Calculated properties

Task: estimate the PBE result for As4 B2 Ga3 Sb1 in R3m (+2% biaxial strain in the (0001) plane, other dimensions held).
Answer: average nearest-neighbor distance ⟨dNN⟩ 2.310 Å, shortest B–neighbor distance in the first coordination shell 2.085 Å and longest B bond length in the first coordination shell 2.366 Å

Q: What does EAM (force field) give for Co1 Fe2 Ni1 in R3m?
A: The volume is 11.3 Å3/atom.